DFT results

We ran r2SCAN on PBEsol geometries on amorphous W54B36N10 (melt-quenched) (remark: some light atoms bonded to each other; a learned potential made the glass) and found that its N(E_F) is 0.37 states/(eV atom). We ran harmonic transition-state theory on optB88-vdW//rev-vdW-DF2 on the reaction Ir(MeCp)(cod)* → Ir(cyclo[C(CH2)CHCHCHCH])(cod)* + H* on Ir(211) precovered with 7.7 CO per nm² (1.82 nm² cell, cod: 1,5-cyclooctadiene) (remark: the same calculation in rev-vdW-DF2 missed its lab check on clean surfaces' barriers; may be too fast, as any rise to the separated fragments isn't counted) and found that its log10 k_fwd (s⁻¹) at 200 °C is 8.5, its log10 k_fwd (s⁻¹) at 300 °C is 9.3 and its log10 k_fwd (s⁻¹) at 400 °C is 9.8. When a Zn atom (neighbours O at 1.96, 2.00, 2.12 and 2.20 Å; H at 1.88 Å; nearest metal Zn at 2.74 Å; 1.88 Å from the defect) at an O vacancy holding one H (charge 0; as H on metal; the missing O was bonded to 4 Zn; nearest metals Zn at 1.9 Å, Zn at 1.9 Å, Zn at 2.2 Å, Zn at 2.7 Å and Zn at 2.9 Å) in non-crystalline Ga-Zn oxide of metal composition Ga:Zn = 1:5 is calculated with LAK on r2SCAN geometries (remark: not checked against measurements; a learned potential made the glass; it may ionize in a larger cell; the isotropic part lacks core polarization; this form is never the stable one in HSE06), the ⁶⁷Zn Fermi contact coupling constant is 18.8 MHz, the zinc-67 principal hyperfine parameter A of smallest magnitude is 17.2 MHz, the intermediate-magnitude ⁶⁷Zn A-tensor principal component is 17.9 MHz and the zinc-67 principal hyperfine parameter A of largest magnitude is 21.2 MHz. When the reaction Ga* + Cl* + HI(g) → GaI* + HCl(g) at a top Ga atom (originally bonded to 3 N and 2 Cl) on GaN(0001) at θ(Cl) = 0.75 ML with respect to top-layer Ga (1.05 nm² cell) is calculated with rev-vdW-DF2//r2SCAN+rVV10 (remark: not checked against measurements; the polar slab has an unscreened field), the ligand-uptake reaction energy is -0.21 eV.